Computed values

We ran DFT (r2SCAN) on Ga₂ZnO₄ (Imma) and found that its me* along a is 0.25 m0, its effective mass of electrons along the crystallographic c axis is 0.26 m0 and its electron effective mass along the b axis is 0.27 m0.

When PuCuTlSe₃ (Cmcm) is calculated with r2SCAN+rVV10, the me* along a is 4.7 m0, the effective mass of electrons along the crystallographic c axis is 6.9 m0 and the electron effective mass along the b axis is 35 m0.

We ran DFT (r2SCAN) on SrCmAtO6 (P-31c) and found that its electron mass m* in the basal (ab) plane is 0.80 m0 and its effective mass of electrons along the crystallographic c axis is 1.1 m0.

We ran r2SCAN+rVV10 on C₁₆H₁₈N₄O₂ (P1̄) and found that its electron effective mass in a direction tilted 2 degrees from the a axis is 2.3 m0, its electron effective mass in a direction tilted 19 degrees from the perpendicular to the ab plane is 6.7 m0 and its effective electron mass along a direction 20° from [010] is 25 m0.

We ran r2SCAN+rVV10 on PbTl₂K₂Cl₆ (C2/m) and found that its electron effective mass in a direction tilted 9 degrees from the perpendicular to the ab plane is 0.47 m0, its electron effective mass along the b axis is 0.50 m0 and its electron effective mass in a direction tilted 9 degrees from the a axis is 2.4 m0.

We ran DFT (r2SCAN) on RaSiP₂O₈ (C2/m) and found that its effective electron mass at 21° to the c direction is 0.53 m0 and its electron effective mass perpendicular to that direction is 0.47 m0.

When RbFeC₂O₆ (R3̄) is calculated with r2SCAN+U, the electron mass m* in the basal (ab) plane is 5.1 m0.

When C6H4Cl2N2Ni (Pnma) is calculated with r2SCAN+rVV10, the electron effective mass along the b axis is 1.4 m0 and the me* along a is 14 m0.